Simulation summary

Compound & Method & Remark & Electronic energy of reaction [eV] & ΔG$_{rxn}$ (200 °C, each gas at 1 bar) [eV] & ΔG$_{rxn}$ (300 °C, each gas at 1 bar) [eV] & ΔG$_{rxn}$ (400 °C, each gas at 1 bar) [eV] \\
\hline
reaction MoO2Cl2(g) + 3 SiH4(g) → Mo(s) + SiCl2(g) + 2 SiO(g) + 6 H2(g) & r²SCAN+rVV10//rev-vdW-DF2 & this method missed its lab check, putting depositions too far uphill & 3.91 & 0.64 & 0.02 & -0.61 \\